{"formula": "zinc-blende InBi", "xc": "r2SCAN+rVV10", "relative energy of the rock-salt structure [meV atom⁻¹]": 60}
{"formula": "wurtzite ZnS", "sg": "P6₃mc", "xc": "r²SCAN", "relative energy of the rock-salt structure [meV atom⁻¹]": 309}
{"formula": "wurtzite CuI", "xc": "r²SCAN", "relative energy of the rock-salt structure [meV atom⁻¹]": 225}